DFT results

compound, system, functional, remark, C_Q (e²qQ/h) of ¹⁷O [MHz], EFG asymmetry parameter η
amorphous phase of InGaZnO4 (270 K/ps quench), "O atom (bonded to 3 In and 1 Ga; 2.86 Å from the defect) at an O vacancy holding two H (charge 0; as two H on metals; the missing O was bonded to 2 In and 1 Ga; nearest metals Ga at 1.8 Å, In at 2.3 Å, Zn at 2.8 Å, In at 2.9 Å and Zn at 3.5 Å)", r2SCAN meta-GGA, such values missed their lab check; a learned potential made the glass; includes a lasting rearrangement of the glass, -1.80, 0.26